{"formula": "Li2BaMg2Ge2", "sg": "R-3m", "case": "r2SCAN-optimized geometry", "xc": "r2SCAN", "remark": "its Fermi surface is small, so slight doping could change this greatly", "average carrier speed at the Fermi level [×10⁵ m/s]": 2.80}